Computed values

With r2SCAN, we obtain for the (010) surface plane of manganese iron silicide MnFeSi2 (P21) a surface energy of 1.89 J/m2.
With r2SCAN, we obtain for the calcium nickel sulfide Ca2NiS (Cmcm) a shear modulus of 32 GPa and a Young's modulus of 79 GPa.
Calculations on the Li-Cu compound LiCu2 (Fd-3m) (spin-orbit: if heavy) with linear response in r²SCAN yield an electron-phonon coupling λ of 0.27.
Calculations on TlAlSe2 (I4/mcm) with HSE06 yield a theoretical band gap of 0.98 eV.
Calculations on Li2Mg12ScAlO16 (R-3m) with r²SCAN+rVV10 yield a volume of 9.2 Å³/atom.
Calculations on AlSiAs (P3m1) (temperature: 300) with HSE06 yield a lattice thermal conductivity in its best direction at 300 K by the Boltzmann equation in HSE06 of 69.71 W/(m K), a mean lattice thermal conductivity with one isotope of each element at 300 K by the Boltzmann equation in HSE06 of 63.67 W/(m K), a share of the heat-carrying phonons' scattering that is by four-phonon collisions at 300 K by the Boltzmann equation in HSE06 of 8.6 %, a free path beyond which half of the heat is carried at 300 K by the Boltzmann equation in HSE06 of 402.7 nm, a lattice thermal conductivity along a at 300 K by the Boltzmann equation in HSE06 of 69.71 W/(m K) and a lattice thermal conductivity along b at 300 K by the Boltzmann equation in HSE06 of 69.71 W/(m K).
Calculations on the rubidium sodium niobium selenide RbNaNb2Se4 (P63/mmc) with r²SCAN+rVV10 yield an energy of formation of -1.18 eV/atom.
Calculations on the Ra-Pt-Cd compound Ra4Pt5Cd (C2/m) with isotropic Eliashberg theory in r²SCAN yield a superconducting temperature by isotropic Eliashberg theory in r2SCAN of 0.0 K.
With HSE06, we obtain for hexagonal magnesium boronitride a theoretical least direct gap of 2.59 eV, a density of 2.41 g/cm³ and an energy above competing phases of 38 meV/atom. In experiments on it, the density is 2.4 g/cm³ (hexagonal, Mg3BN3(I), low-pressure phase, calculated from lattice parameters).
Calculations on CuSc2AsS2 (R3m) with HSE06 yield a theoretical band gap of 0.65 eV.
Calculations on the bismuth selenide Bi3Se4 (R-3m) with r2SCAN yield a ratio of the second-greatest to the greatest of the three principal plasma energies of 1, a share of sunlight that a flat surface absorbs of 48 %, a transmittance of daylight through a film 10 nm thick of 13 %, a plasmonic quality −ε1/ε2 at 633 nm of 0.00, a reflectance at 633 nm of 50 % and a contrast of the reflectance between polarisations at 633 nm of 6 points.
With r2SCAN, we obtain for Sr21La6O26 (P1) (remark: only rough, in a semimetal) a ratio of the second-greatest to the greatest of the three principal plasma energies of 0.96.
With r²SCAN+rVV10, we obtain for Rb2Ge2O3 (I213) a net moment of 0.00 μB/atom.
Calculations on Ag2Pd3O9 (Cmmm) with r2SCAN (remark: the magnetic order is undecided) yield a largest atomic moment of 0.40 μB, a magnetisation of 0.05 T, a size of the spin polarisation at Fermi level of 14 % and a lead of parallel spins over the best other order of 1 meV per magnetic atom.
Calculations on CuAu2NbTeSe3 (Cm) (temperature: 600, bands: hse06, carriers: electrons, doping: 19) with strained cells' stresses (r²SCAN) yield a longitudinal modulus, as AMSET was given it of 61 GPa.
Calculations on TbTeF (R3m) with r2SCAN yield a density of 6.93 g/cm³.